DFT results

According to phonons alone in r2SCAN, at 300 K, NbTi2MgLiC2O3 in R3m (spin-orbit: if heavy) has a resistivity due to phonon scattering at 300 K, calculated with the r2SCAN functional and any correction for spin-orbit interaction of 40.21 micro-ohm cm and an electronic mean free path ℓ at T = 300 K from r²SCAN, with any spin–orbit coupling correction included of 5.6 nm.
According to DFT-r2SCAN, yttrium tin telluride (Y5Sn2Te5) in I4/mmm has an enthalpy of formation of -1.38 eV per atom.
At the DFT-r2SCAN level, Zn2In in P63/mmc shows a magnetic moment per atom of 0.00 μB/atom.
According to Boltzmann equation in PET-MAD, on a structure that the potential relaxed and DFT didn't, WV2La2PbO12 in C2/c (temperature: 300) has a Tr(κL)/3 at 300 K (BTE, ML interatomic potential) of 1.20 W m⁻¹ K⁻¹, a phonon thermal conductivity in the direction of highest conductivity at 300 K from Boltzmann transport calculations with an ML potential of 1.39 W m⁻¹ K⁻¹, a Boltzmann-transport lattice thermal conductivity κl along the poorest-conducting direction at 300 K from a machine-learned force field of 0.98 W m⁻¹ K⁻¹, a ratio of maximum to minimum directional lattice thermal conductivity at 300 K from the Boltzmann transport equation with a machine learning interatomic potential of 1.42, a direction-averaged LTC in the isotopically pure limit at 300 K (MLP-based phonon BTE) of 1.20 W m⁻¹ K⁻¹ and a phonon ⟨Γ/ω⟩ at 300 K (MLIP, BTE) of 4.50 %.
According to r2SCAN+rVV10, NaBi3 in Cmmm has an enthalpy of formation of -0.15 eV per atom.
According to r2SCAN+U, CrCoB2O6 in C2/c has a ρ_calc of 4.89 g/cm³ and an energy relative to the most stable decomposition products of 61 meV/atom.
At the r2SCANh level, Rb6MnInO6 in P21 shows an enthalpy of formation of -1.56 eV per atom.
At the r2SCAN+rVV10 level, Hg5CuCsAs4Se12 in I-4 shows a compression modulus of 30 GPa.
According to DFT-r2SCAN, yttrium thorium boride (YThB5) in P2_1/c has a mean atomic volume of 13.0 Å^3/atom.
At the Boltzmann equation in PET-OMat, on a structure that the potential relaxed and DFT didn't level, gadolinium cadmium oxide (Gd2CdO4) in Fd-3m (temperature: 300) (remark: without scattering by spins) shows a Tr(κL)/3 at 300 K (BTE, ML interatomic potential) of 5.90 W m⁻¹ K⁻¹, a phonon thermal conductivity in the direction of highest conductivity at 300 K from Boltzmann transport calculations with an ML potential of 5.90 W m⁻¹ K⁻¹, a Boltzmann-transport lattice thermal conductivity κl along the poorest-conducting direction at 300 K from a machine-learned force field of 5.90 W m⁻¹ K⁻¹, a ratio of maximum to minimum directional lattice thermal conductivity at 300 K from the Boltzmann transport equation with a machine learning interatomic potential of 1.00, a direction-averaged LTC in the isotopically pure limit at 300 K (MLP-based phonon BTE) of 5.94 W m⁻¹ K⁻¹ and an aa component of the lattice thermal conductivity tensor at 300 K (phonon Boltzmann equation, ML interatomic potential) of 5.90 W m⁻¹ K⁻¹.
At the r2SCAN+rVV10, for the best-conducting or the mean polarisation level, Pd5Mg4Li12Ge5Te3 in R3m shows a lowest plasmon energy for the most conductive or the average polarisation of 1.98 eV.
At the DFT-r2SCAN level, the (110) surface of CoAl2 in Fm-3m (no spin) shows a work function Φ of 4.49 eV.
According to DFT-r2SCAN, orthorhombic germanium(II) selenide has a shear modulus of elasticity of 16 GPa and a Young's modulus of elasticity of 39 GPa.
At the DFT-r2SCAN level, scandium iridium oxide (Sc2IrO6) in P4_2/mnm shows a Λ50 at 300 K (phonon BTE, r2SCAN) of 66.0 nm, a τ_4ph⁻¹/τ_tot⁻¹ for heat-carrying modes (r2SCAN-BTE, T = 300 K) of 4.1 % and a r2SCAN gain in phonon thermal conductivity at 300 K with all elements monoisotopic of 0.2 %.
At the DFT-HSE06 level, calcium magnesium tin oxide (CaMgSn3O8) in P6_3mc shows a magnetic moment per atom of 0.00 μB/atom.
According to DFT-r2SCAN, osmium silicide (Os2Si) in Pnma has a mean atomic volume of 13.3 Å^3/atom.
According to DFT-r2SCAN, MnGaSi in I4/mmm has a ρ_calc of 6.40 g/cm³, an energy relative to the most stable decomposition products of 122 meV/atom, a crystal binding energy relative to isolated atoms of 3.69 eV per atom and a D(EF) of 0.42 per eV per atom.
According to DFT-r2SCAN, HgAsP in R3m has an electronic part of the relative permittivity at the r²SCAN level of 13.04.
At the DFT-HSE06 level, silver indium molybdate in P2/c (temperature: 300) shows a lattice thermal conductivity along the c axis at 300 K (BTE, HSE06) of 2.35 W m⁻¹ K⁻¹.
At the DFT-r2SCAN level, scandium ruthenium nitride (Sc3RuN) in Pm-3m shows a magnetic moment per atom of 0.00 μB/atom.
According to r2SCAN+rVV10, AlCaGeN3 in Cc has an enthalpy of formation of -1.15 eV per atom.
At the r2SCAN+rVV10 level, a (11-1)-oriented surface of tetraarsenic pentasulfide in P2_1/m shows a surface energy per unit area of 0.18 J m⁻².
At the r2SCAN with independent particles and HSE06's gap level, Nb3TiHf2O9N3 in P2_1 (gap: HSE06, wavelength: 589, thickness: 500) shows a polarization anisotropy of the absorption onset of 0.07 eV, a linear absorption coefficient at a wavelength of 589 nm of 0.00 per μm, a maximum theoretical power conversion efficiency (PCE) of a solar absorber layer 500 nm thick of 0.6 %, an IPA optical dielectric constant of 6.33 and an Abbe coefficient of 18.7.
At the r2SCAN, from the Fermi surface level, B2CN in Amm2 shows a directionally averaged Drude plasma energy of 4.93 eV.
According to DFT-r2SCAN, LiNiGa intermetallic in P-3m1 has a compression modulus of 96 GPa.
At the r2SCAN+rVV10 level, cadmium tin telluride (CdSnTe2) in P3m1 shows an enthalpy of formation of -0.35 eV per atom.
At the DFT-HSE06 level, Y4PbSi3O13 in P6_3 shows a theoretical Eg (direct) of 6.13 eV and a theoretical Eg^SOC of 5.32 eV.
At the r2SCAN+rVV10 level, InSbSe in Pnma shows a mean atomic volume of 29.5 Å^3/atom.
According to DFT-r2SCAN, a (100)-oriented surface of bismuth titanium oxide (Bi2TiO5) in Cmc2_1 has a surface energy per unit area of 0.75 J m⁻².
According to DFT-r2SCAN, a (103)-oriented surface of V2Ru4ZnSn intermetallic in P4/mmm has a work function Φ of 4.28 eV.
At the DFT-r2SCAN level, CdZnTeS in P3m1 (temperature: 300) shows a lattice thermal conductivity κL in the c direction at 300 K from the phonon BTE with the r2SCAN functional of 9.04 W m⁻¹ K⁻¹.
At the r2SCAN+rVV10 level, Ba5Bi6 in Fdd2 shows a mean atomic volume of 42.6 Å^3/atom.